Simulation summary

Within r²SCAN, HgCdSiTe4 (space group I-4) is found to have a formation energy of -0.26 eV/atom. half-Heusler TaCoSn was studied in r2SCAN+rVV10, where its formation energy equals -0.27 eV/atom. When NaBO2 (R-3c) is measured, the formation enthalpy is -977 kJ/mol, or -2.531 eV/atom (298 K). Within r²SCAN, NaBO₂ (space group P2₁/c, #14) is found to have a formation energy of -2.39 eV/atom. Within r²SCAN, K₂PdTeO₅ (space group Imma, #74) is found to have a formation energy of -1.29 eV/atom. Within GGA-PBE, TbB₃O₆ (space group P2₁, #4) is found to have a formation energy of -2.70 eV/atom. Within HSE06+D3, Pd₃IBr₅ (space group P1, #1) is found to have a formation energy of -0.34 eV/atom. In experiments on La5Pb3 (P63/mcm), the formation enthalpy is -575.7 kJ/mol, or -0.7458 eV/atom (direct isoperibol calorimetry). Within r²SCAN, La₅Pb₃ (space group P6₃/mcm, #193) is found to have a formation energy of -0.75 eV/atom. Within r2SCAN+D4, C₃NCl (space group P2₁/m, #11) is found to have a formation energy of 0.68 eV/atom. In experiments on AlAs (zincblende, F-43m), the formation enthalpy is -116.3 kJ/mol, or -0.6027 eV/atom (300 K). wurtzite AlAs (space group P63mc) was studied in r2SCAN+rVV10, where its formation energy equals -0.60 eV/atom. Within r2SCAN+U, Hg₂SiO₄ (space group I4₁/a, #88) is found to have a formation energy of -1.55 eV/atom. Li₂PdSb₂ (space group P2₁/c, #14) was studied in r²SCAN, where its formation energy equals -0.56 eV/atom. Pd5Pb3 (space group C2/c) was studied in r²SCAN, where its formation energy equals -0.29 eV/atom. PdPb₇ (space group I4/m, #87) was studied in r²SCAN, where its formation energy equals -0.08 eV/atom. Within GGA-PBE, Zr3Nb2Si3 (space group P63/mcm) is found to have a formation energy of -0.81 eV/atom. Within r²SCAN, MgIn₂Se₂S₂ (space group R3̄m, #166) is found to have a formation energy of -1.00 eV/atom. Experiment gives BaWO4 (I41/a) a formation enthalpy of -407.7 kcal/mol (298 K). BaWO₄ (space group P4/nbm, #125) was studied in GGA-PBEsol, where its formation energy equals -2.66 eV/atom.